Calculated properties

Task: estimate the B3PW91 result for GeSn2Te3 (C2/c).
Answer: calculated lowest direct band-gap energy E_dir 0.729 eV

Q: What does DFT (LDA) give for YLuGe2O7 (C2)?
A: The calculated lowest direct band-gap energy E_dir is 3.778 eV.

Task: estimate the evGW0@PBEsol result for GaIn7S4Se4 (P3m1) (at 0.5 GPa).
Answer: calculated lowest direct band-gap energy E_dir 1.333 eV

Task: estimate the HSEsol result for calcium titanium oxide (Ca2TiO4) (P4122).
Answer: calculated lowest direct band-gap energy E_dir 4.868 eV

Task: estimate the DFT (PBEsol) result for ZrFe2Sn (Fm-3m) (remark: doubtful: the gap is so narrow that the bands may be crossed or inverted).
Answer: calculated lowest direct band-gap energy E_dir 0.064 eV

Q: What does hybrid DFT (HSE06) give for indium gallium arsenide (InGa6As7) (R3) (on the lattice of InGa6P7)?
A: The calculated lowest direct band-gap energy E_dir is 2.047 eV and the harmonic average of the effective mass of holes over crystal directions is 0.168 m0.

Task: estimate the TM result for Pb5S2SeTe2 (I4mm).
Answer: calculated lowest direct band-gap energy E_dir 0.442 eV

Q: What does SCAN0 give for calcium hafnium selenide (CaHfSe3) (Amm2)?
A: The calculated lowest direct band-gap energy E_dir is 2.256 eV and the median photon energy of the optical transitions is 5.152 eV.

Task: estimate the HSE06@PBE result for Ag2PbSnO4 (P-6m2).
Answer: calculated lowest direct band-gap energy E_dir 1.657 eV

Q: What does DD-RSH-CAM give for Pb2STe (I-42d)?
A: The calculated lowest direct band-gap energy E_dir is 1.165 eV.

Q: What does HSEsol give for N2OSe3 (Cc)?
A: The calculated lowest direct band-gap energy E_dir is 2.368 eV.

Task: estimate the DFT (r2SCAN) result for triclinic CaGe2O5.
Answer: calculated lowest direct band-gap energy E_dir 3.381 eV

Task: estimate the DFT (PBEsol) result for AgCdInMgS4 (Cm) (+1.8% shear strain between [001] and [010]).
Answer: calculated lowest direct band-gap energy E_dir 0.379 eV

Q: What does hybrid DFT (HSE06) give for yttrium molybdenum oxide (Y3MoO6) (R-3) (+3% biaxial strain in the (10-10) plane) (remark: doubtful: a missing or small moment may come from starting with too little spin, or none)?
A: The calculated lowest direct band-gap energy E_dir is 1.399 eV.

Q: What does WC give for AlAsIn3P3 (P3m1) (-2.25% biaxial strain in the (0001) plane)?
A: The calculated lowest direct band-gap energy E_dir is 0.446 eV.

Task: estimate the CAM-B3LYP result for PbSnTeSe (Pmm2) (-1% uniaxial strain along [100]) (remark: doubtful).
Answer: calculated lowest direct band-gap energy E_dir 2.816 eV

Q: What does PBE0 give for TiW2S8 (P-3m1)?
A: The calculated lowest direct band-gap energy E_dir is 1.393 eV.

Q: What does hybrid DFT (HSE06) give for CdGeK2Se4 (I-4)?
A: The calculated lowest direct band-gap energy E_dir is 2.577 eV and the median photon energy of the optical transitions is 6.359 eV.

Task: estimate the DFT (LDA) result for cesium selenide (Cs2Se5) (C2/m).
Answer: calculated lowest direct band-gap energy E_dir 0.734 eV

Q: What does evGW0@r2SCAN give for As2GeTe4 (R-3m) (-1% uniaxial strain along [11-20]) (remark: doubtful)?
A: The calculated lowest direct band-gap energy E_dir is 0.325 eV.

Task: estimate the HSE03 result for Al2CuIS3 (Cm).
Answer: calculated lowest direct band-gap energy E_dir 2.599 eV

Task: estimate the AM05 result for N4S3SeSr10 (P1).
Answer: calculated lowest direct band-gap energy E_dir 0.916 eV

Task: estimate the hybrid DFT (HSE06) result for hexagonal CNa2O3 (-0.5% biaxial strain in the (0001) plane).
Answer: calculated lowest direct band-gap energy E_dir 4.977 eV, total energy per atom referenced to zero strain 0.272 meV atom⁻¹ and mean in-plane stress σ∥ (positive = tensile) -0.667 GPa

Task: estimate the DFT (r2SCAN) result for C2KO2Rb (Cmcm) (+3% uniaxial strain along [010]).
Answer: calculated lowest direct band-gap energy E_dir 2.701 eV

Task: estimate the DD-RSH-CAM+SOC result for C4O2Se4 (P21/c) (at 6 GPa).
Answer: calculated lowest direct band-gap energy E_dir 3.698 eV

Task: estimate the hybrid DFT (HSE06) result for Cs2HfBr5I (I4mm) (+2% biaxial strain in the (110) plane, other dimensions held).
Answer: calculated lowest direct band-gap energy E_dir 3.965 eV, harmonic average of the effective mass of holes over crystal directions 1.141 m0, total energy per atom referenced to zero strain 1.366 meV atom⁻¹ and mean in-plane stress σ∥ (positive = tensile) 0.301 GPa

Q: What does GLLB-SC give for lead tin zinc selenide (Pb2SnZnSe4) (Pm) (on the lattice of Pb2SnZnS4)?
A: The calculated lowest direct band-gap energy E_dir is 1.969 eV.

Q: What does hybrid DFT (HSE06) give for lutetium gallium aluminum nitride (Lu3Ga2Al2N7) (R3m)?
A: The calculated lowest direct band-gap energy E_dir is 2.201 eV and the harmonic average of the effective mass of holes over crystal directions is 0.433 m0.

Task: estimate the DFT (PBEsol) result for the Na-Li-Ac-Bi compound NaLi2AcBi2 (P-3m1).
Answer: calculated lowest direct band-gap energy E_dir 0.832 eV

Task: estimate the rev-vdW-DF2 result for C3H5NTe2 (P-1).
Answer: calculated lowest direct band-gap energy E_dir 1.881 eV

Task: estimate the hybrid DFT (HSE06) result for GeO8Pb5 (P-1).
Answer: calculated lowest direct band-gap energy E_dir 3.435 eV and median photon energy of the optical transitions 6.438 eV

Task: estimate the DFT (PBEsol) result for Sr2Zr3O8 (C2/m).
Answer: calculated lowest direct band-gap energy E_dir 4.075 eV